| Crystal | Space group | Case | Functional | Remark | Result |
|---|---|---|---|---|---|
| bixbyite In2O3 | Ia-3 | W on In's site next to a vacancy of In, charge 0, on the In site with 6 O at 2.18 Å and the In site with 6 O at 2.13 to 2.23 Å | r2SCAN | - | Bader charge on a single O atom at 3.0 Å from the defect centre -1.24 e; Bader charge on a single O atom at 3.1 Å from the defect centre -1.24 e; Bader charge on a single In atom at 3.2 Å from the defect centre 1.93 e; Bader charge on a single O atom at 3.5 Å from the defect centre -1.23 e; average net Bader charge of 2 oxygen atoms at a distance of 3.9 Å from the defect centre -1.25 e; average net Bader charge of 2 indium atoms at a distance of 4.4 Å from the defect centre 1.94 e |
| otherwise H-passivated Si(110) surface | - | reaction SiH2Cl* → SiH* + HCl(g) (elimination from an adsorbed fragment; the group's Cl leaves with one of its own H atoms) at two bonded surface atoms (Ge-SiH2Cl and Ge-H), 1.25 nm² supercell | ωB97M-V//r2SCAN+rVV10 with a CCSD(T) cluster correction | not checked against measurements | reaction energy with products at infinite separation 3.04 eV; ΔE_r to the adsorbed product state, prior to desorption 2.90 eV; energy needed to release the adsorbed product into the gas phase 0.13 eV |
| Cl-passivated 2×1 Si(100) surface with each dimer atom capped by a single Cl | - | one impact of a neutral 35 eV Ar atom, incident along the normal, aimed at a point 0.1 Å from the middle of the widest gap between the top atoms, on a line that passes 1.90 Å from Si 1.2 Å below the top and 0.15 Å from Si 2.5 Å below the top, slab at 0 K, at the moment of the greatest force on the projectile | PBEsol on r2SCAN geometries | not checked against measurements; one trajectory, not a mean | potential energy with respect to the substrate at rest and the projectile at infinite separation 17.28 eV |
| GaN | - | Na replacing Ga, charge -1, spin 1/2, about Cs symmetry, nucleus: N with 3 Ga at 1.94 to 1.95 Å and 1 Na at 2.26 Å, with the most spin | HSE06 | - | p-projected spin magnetization within the atom's PAW sphere 0.519 electrons |
| bare monoclinic HfO2(001) | - | ordered monolayer of the amine C12H27N (R-NH2 → RNH2*, R = dodecyl), 2.53 molecules per nm², 2 per cell | rev-vdW-DF2 | this kind of calculation missed its lab check; such tilts were far too large; includes a rearrangement of the surface | mean chain tilt from the substrate normal 65 ° |
| hafnium adatom on a free-standing trigonal-prismatic (2H) MoTe2 monolayer | - | - | HSE06 | the same atoms are lower as another defect; such values missed their lab check | (+1/0) CTL above the VBM 0.89 eV; (+1/0) CTL below the CBM 0.68 eV; position of the +1/0 defect transition level relative to E_vac -4.33 eV |
| Ru(CO)3 on O/Ru(0001) at an O precoverage of 12.6 atoms/nm² | - | supercell area of 1.59 nm² | rev-vdW-DF2 | - | Bader net charge Q_ads 1.17 e; work function change upon adsorption, ΔΦ -1.12 eV; ω_max of the adsorbate (harmonic) 2107 cm^-1 |
| conversion of the ring species cyclo[CCHCHCHCH]* to cyclo[CCCHCHCH]* with release of H* onto Al/Ir-terminated IrAl(110) | - | - | rev-vdW-DF2 | this method missed its lab check | activation energy (E_a) relative to the adsorbed reactant state 0.47 eV |